First-principles data

With r2SCAN+rVV10, we obtain for hexagonal Ti2AlN (0001) on a hexagonal Ba4Ta2O9 (0001) substrate (remark: this method failed a lab check: work of separation) an interfacial work of separation of 0.26 J/m². With r2SCAN+rVV10, we obtain for F-43m CdS(110) on I4/mmm Bi2O2Se(103) an interfacial work of separation of 0.73 J/m², a minimum interfacial distance of 2.24 Å and an interfacial dipole shift of 0.52 eV. Calculations on tetragonal Cu2S (102) on an orthorhombic GeSe (100) substrate with r2SCAN+rVV10 yield an interfacial work of separation of 0.55 J/m², a minimum interfacial distance of 2.36 Å and an interfacial dipole shift of 1.08 eV. Calculations on Fm-3m NdS(100) on Pm-3m LuMg(100) with r2SCAN+rVV10 yield an interfacial work of separation of 1.49 J/m², a minimum interfacial distance of 2.64 Å and a V_CPD of -0.83 eV. With r2SCAN+rVV10, we obtain for P42/mnm FeGa3(001) on C2/c Li3TaO4(001) an interfacial work of separation of 0.95 J/m², a minimum interfacial distance of 1.90 Å and an interfacial dipole shift of 0.62 eV. Calculations on orthorhombic Ir2Si (010) on a rhombohedral Ni3Se2 (01-12) substrate with r2SCAN+rVV10 yield an interfacial work of separation of 2.15 J/m², a minimum interfacial distance of 2.26 Å and a V_CPD of 0.42 eV. Calculations on tetragonal BaO2 (001) on a hexagonal Si3N4 (10-10) substrate with r2SCAN+rVV10 yield an interfacial work of separation of 1.89 J/m², a minimum interfacial distance of 1.57 Å and an interfacial dipole shift of -2.31 eV. Calculations on cubic CuAu3 (111) on a monoclinic Te2O5 (10-1) substrate with r2SCAN+rVV10 (remark: this method failed a lab check: work of separation) yield an interfacial work of separation of 0.89 J/m². Calculations on F-43m CdTe(110) on Fm-3m ZrO2(110) with r2SCAN+rVV10 yield an interfacial work of separation of 0.65 J/m², a minimum interfacial distance of 2.10 Å and an interfacial dipole shift of 1.41 eV. Calculations on Pm-3m ScAl3(110) on R-3m CuRhO2(01-12) with r2SCAN+rVV10 (remark: this method failed a lab check: work of separation) yield an interfacial work of separation of 3.12 J/m². Calculations on tetragonal AgTcO4 (112) on a monoclinic Ta2O5 (111) substrate with r2SCAN+rVV10 yield an interfacial work of separation of 0.95 J/m², a minimum interfacial distance of 2.22 Å and an interfacial dipole shift of -0.43 eV. With r2SCAN+rVV10, we obtain for tetragonal Ni3P (110) on a cubic NiAl (110) substrate an interfacial work of separation of 2.87 J/m², a minimum interfacial distance of 2.31 Å and a V_CPD of -0.01 eV.